First-principles data

hybrid DFT (HSE06) gives a F-for-Te substitution in Ag2GeTeS2 [No. 44] an E(+/0) - E_VBM of 0.47 eV, an E_CBM - E(+/0) of 0.52 eV, an E(0/−) - E_VBM of 0.60 eV and an E_CBM - E(0/−) of 0.38 eV.
hybrid DFT (HSE06) predicts that an Al interstitial in ordered Ga0.25Al0.75P [No. 215] has an E(3+/+) - E_VBM of 0.90 eV and an E_CBM - E(3+/+) of 1.41 eV.
hybrid DFT (HSE06) predicts that an O-for-P substitution in Ca2CuZn2P3 [No. 194] (Wyckoff 4f, x = 1/3, y = 2/3, z = 0.07) (remark: further charges may be stable) has an E(+/−) - E_VBM of 0.08 eV and an E_CBM - E(+/−) of 0.81 eV.
r²SCAN+rVV10 with HSE06 band edges predicts that a N-for-Se substitution in rock-salt barium selenide [No. 225] has an E(3+/2+) - E_VBM of 0.19 eV and an E_CBM - E(3+/2+) of 2.61 eV.